Compound	Space group	System	Theory	Result
Rb2AgInCl6	Fm-3m	using the Rb2AgGaCl6 cell parameters	DFT (r2SCAN)	mean distance to the nearest neighbour 2.715 Å; mean distance from the In site to its 6 nearest neighbours 2.483 Å
HgZnSeS	Cc	under uniaxial strain of +2.4% in the [010] direction, other dimensions fixed	hybrid DFT (HSE06)	mean distance to the nearest neighbour 2.454 Å; shortest distance from Hg to its first shell of neighbours 2.587 Å; longest distance from Hg to its first shell of neighbours 2.680 Å